1. Sn(NMe2)4 adsorbed on fluorinated monoclinic HfO2(001), with 7.6 bridging F per nm², molecularly adsorbed at 0.95 per nm²: r2SCAN+rVV10 (remark: one of several forms of this termination; the surface is metastable, as it has a lower form) shortest interfacial N-Hf bond, adsorbate N to substrate Hf 2.27 Å, shortest interfacial Sn-O bond, adsorbate Sn to substrate O 2.15 Å, maximum adsorption-induced Sn–N bond length change 0.240 Å, maximum adsorption-induced C–N bond length change 0.036 Å, maximum adsorption-induced C–H bond length change -0.015 Å